When O substituting for N (next to 3 Sc and 3 Zr) in Sc5Zr3N8 [R-3m] (1 in 16) is calculated with r²SCAN, the average DOS within approximately ±0.4 eV of the Fermi level is 0.215 states/eV per atom. When a neutral N monovacancy (site 3 of 4) in Zr8CN7 [P4/mmm] (cell size N_atoms = 32) is calculated with HSE, the average DOS within approximately ±0.4 eV of the Fermi level is 0.272 states/eV per atom.